Sr3Pd8Cu (#160)
functional: r2SCAN meta-GGA
absorption cross section per unit volume of a small sphere in water from 400 to 700 nm: 21 μm²/μm³
absorption cross section per unit volume of a small sphere in water from 700 to 1350 nm: 5.5 μm²/μm³